[r2SCAN ΔSCF on r2SCAN+rVV10 geometries] monoclinic ZrO2(-111) hydroxylated to 4.5 bridged OH groups/nm², Zr atom (bonded to 3 N and 2 C, and to 2 O of the surface) of intact adsorbed ZrCp(NMe2)3, adsorbate coverage of 0.75 per nm² (remark: not checked against measurements; partly dissociated, with a bond stretched by over 18%; a bond of the surface opens; less sure for a transition metal in a compound): Zr 3d5/2 CLS relative to gas-phase ZrCp(NMe2)3 reference (Zr bonded to 3 N and 5 C) = 0.23 eV, initial-state part of the Zr 3d5/2 shift (relative to Zr bonded to 3 N and 5 C in gaseous ZrCp(NMe2)3) = 1.31 eV, final-state (screening) part of the Zr 3d5/2 shift (relative to Zr bonded to 3 N and 5 C in gaseous ZrCp(NMe2)3) = -1.08 eV
[RPBE//rev-vdW-DF2] the reaction Ni(tmeda)Cl2* → Ni(CH3N(CH3)CH2CHN(CH3)CH3)Cl2* + H* on Al/Ni-terminated NiAl(110) precovered with 11.0 H per nm², 1.64 nm² cell, tmeda: tetramethylethylenediamine (remark: the surface itself rearranges; may be bound too weakly, as this method favours another spin): transition-state energy relative to the adsorbed reactant = 3.04 eV, energy of the activated complex relative to the reactant in the gas phase = 2.91 eV, change in transition-state energy from the clean surface, with both energies relative to the gas = 0.36 eV
[PBEsol on HSE06 geometries] SiO2-on-silicon system with (001) substrate orientation, Si dangling bond (backed by three Si, a model of the Pb1 centre) with added O (charge +1; 0.8 Å into the Si from the interface; nearest its centre are O at 0.8 Å, Si at 0.8 Å and Si at 2.3 Å) in a stack (remark: atoms' shifts narrowly missed their lab check; one small model of the interface; the defect has rebonded away from its first site): defect-induced ΔEB(Si 2p) (initial state, averaged over 2 atoms 3.9 Å from the defect center) = 0.17 eV, defect-induced O 1s BE shift in the initial-state approximation (one atom, 4.2 Å from the defect center) = 0.32 eV, defect-induced chemical shift of the silicon 2p binding energy (initial state, one atom, lower-valued of 2 environments at 4.3 Å from the defect centre) = 0.37 eV, defect-induced ΔEB(Si 2p) (initial state, one atom 4.3 Å from the defect center, higher of 2 distinct values there) = 0.45 eV, defect-induced O 1s BE shift in the initial-state approximation (one atom, 4.4 Å from the defect center) = 0.27 eV
[hybrid DFT (HSE06)] diamond-cubic Ge in Fd-3m, Mn interstitial, at the measured lattice, charge +2, spin 5/2, about Td symmetry, nucleus: Mn with 10 Ge at 2.57 to 2.88 Å, part of the defect and with the most spin (remark: transition-metal guests' couplings missed their lab check; the orbital term is left out, and may be large): ⁵⁵Mn isotropic hyperfine coupling constant = -89.0 MHz, ⁵⁵Mn anisotropic hyperfine coupling b (A∥ = a + 2b) = 0.00 MHz
[PBEsol on HSE06 geometries] alpha-quartz SiO2, S-Ga pair (S_O–Ga_Si), charge +2, spin 1/2, about C1 symmetry, nucleus: O with 1 S at 1.58 Å and 1 Si at 1.74 Å, 1.58 Å from the atom with the most spin: isotropic part of the ¹⁷O hyperfine tensor = -9.86 MHz, axial component of the ¹⁷O hyperfine tensor, (A∥ − A_iso)/2 = -31.0 MHz, oxygen-17 quadrupole coupling constant (QCC) = -9.24 MHz, Voronoi atomic spin population ρ = 0.178 electrons
[r2SCAN+rVV10 on rescaled rev-vdW-DF2 geometries] δ-Ni2Si(100) slab in which one Si atom 3.1 Å below the Ni-terminated surface is replaced by H, b < a < c, H at the edge of the vacancy, including the vacancy formation energy (remark: the same calculation in rev-vdW-DF2 missed its lab check on pure metals; the clean slab may be magnetic): E_f(H_Si) with μ_H = ½ E(H2, g) and μ_Si from bulk Si = 2.42 eV
[DFT (r2SCAN)] GaAlAs2 in the P-4m2 structure with 3.12% substitution of Ga by Si (3.4×10²⁰ cm⁻³), ordered alloy, periodically repeated neutral dopants, lattice constants fixed at the undoped r2SCAN values, no SOC (remark: not checked against measurements): Fermi energy referenced to the CBM (RBA, dopant-free host, same electron density) = 0.357 eV, rigid-band DOS at EF of the host at the same n-type carrier concentration = 3.3e+21 per eV per cm³
[rev-vdW-DF2] bond cleavage in CH3OH* yielding CH2OH* and H* on the (10-15) facet of Ru after preadsorption of 1.8 C5H4Et per nm², surface cell area 1.69 nm²: stretched C-H bond length in the TS geometry (bond breaking) = 1.44 Å, TS imaginary mode frequency with a frozen slab (absolute value) = 873 cm⁻¹, net atomic Bader charges summed over the adsorbate in the transition state = -0.15 e, zero-point energy correction to the forward activation energy = -0.16 eV
[HISS] beta-Si3N4 in P6_3/m, Ge-Ge pair (Ge_Si–Ge_Si), total spin moment of 0 μB in the 0 charge state and 1 μB in the -1 charge state (remark: one charge is never the lowest (negative U); the pair isn't bound at some charges; such values missed their lab check): relaxation energy in charge state 0, from the equilibrium geometry of charge state -1 = 1.82 eV, electron–phonon coupling strength (Huang–Rhys factor) in charge state 0, from the geometry of charge state -1 = 38, effective mode energy in charge state 0, one-dimensional 0/-1 configuration coordinate = 44 meV, effective mode energy in charge state -1, one-dimensional 0/-1 configuration coordinate = 43 meV, free-to-bound emission linewidth at 0 K (hole capture in charge state -1) = 0.73 eV
[DD-PBE0 on HSE06 geometries] beta-Ga2O3, Ca at the Ga position, defect charge 0, S = 1/2, Ga position (6 × O, d_avg = 2.00 Å), ~C1 point symmetry: total spin population on the Ca atoms = 0.00 electrons, total spin population on the Ga atoms = -0.01 electrons, total spin population on the O atoms = 1.02 electrons
[ωB97M-V//r2SCAN+rVV10] 4H-SiC(000-1) that is otherwise covered with H, reaction B(CH3)3(g) → B(CH3)2* + CH3* (dissociative adsorption) at two neighbouring top atoms (bare C and bare C), 0.98 nm² surface cell (remark: not checked against measurements): energy change on going from the separated reactants to the product = -4.15 eV
[RPBE on rescaled rev-vdW-DF2 geometries] substitutional Zn on a top-layer Si site of the Si/Ti-terminated C54 TiSi2(131) surface, c > b > a cell setting (remark: the same calculation in rev-vdW-DF2 missed its lab check on pure metals): energy to replace one silicon atom with zinc using the elemental solids as reservoirs = 0.54 eV, segregation energy relative to the equivalent site 4.6 Å below the surface (negative if this site is favored) = -0.55 eV
[r2SCAN on PBEsol geometries] CoSi in P2_13, O atoms randomly occupying interstitial sites, 3.1 per 100 host sites, ferromagnetic initial configuration (remark: this functional tends to overestimate metals' moments): mean absolute local magnetic moment = 0.07 μ_B, highest absolute value of the atom-resolved magnetic moments mi = 0.96 μ_B
[LAK on r2SCAN geometries] a-Ga-Zn-O (cation ratio Ga:Zn = 2:1), O atom (bonded to 1 Ga and 2 Zn; 2.98 Å from the defect) at an O vacancy (charge +2; the missing O was bonded to 2 Ga and 1 Zn; nearest metals Ga at 2.3 Å, Zn at 2.3 Å, Ga at 2.4 Å, Ga at 3.1 Å and Ga at 3.4 Å) (remark: such values missed their lab check; a learned potential made the glass; the sign means little, as η is near 1): ¹⁷O quadrupolar coupling constant C_Q = -3.49 MHz
[transition-state theory on r2SCAN+rVV10] amorphous TiSi2O6, one Ar atom, at one cell's bottleneck, in a ring of 3 Ti, 4 Si and 7 O atoms, centred 2.19 Å from the nearest atom of the undisturbed glass, closest contact Ar to O 2.59 Å (remark: not checked against measurements; a learned potential made the glass; uncertain by an order of magnitude or more; a real film may be far more permeable): log10 of that cell's dilute-gas permeability in mol/(m s Pa) at 25 °C = -38.8, log10 of that cell's dilute-gas permeability in mol/(m s Pa) at 200 °C = -29.6, log10 of that cell's dilute-gas permeability in mol/(m s Pa) at 400 °C = -25.0, log10 of that cell's dilute-gas permeability in mol/(m s Pa) at 900 °C = -20.2
[HSE06 (relaxed in HSE06)] self-trapped holes (a peroxide at charge +2) in amorphous InGaZnO4 (cooled at 3 K/ps) (remark: a learned potential made the glass; not checked against measurements, and a related check on crystals missed): s.d. across sites at the valence band maximum of the transition energy level ε(+2/+1), with the VBM as the energy zero = 0.31 eV